Simulation summary

* V_O+NH near the interface of amorphous Al₂O₃ on amorphous InGaZnO₄, 0.2 Å deep in a-InGaZnO₄, measured from interface 1: r2SCAN meta-GGA (remark: one site in one model; a lower structure may be missing; the passivant doesn't stay bonded at the defect; includes a wider rearrangement of the stack; an unsure charge correction; not checked against measurements) passivation reaction energy (negative if exothermic) exchanging atoms with N2 molecules and H2 molecules (Fermi level at mid-gap of amorphous InGaZnO4) 0.58 eV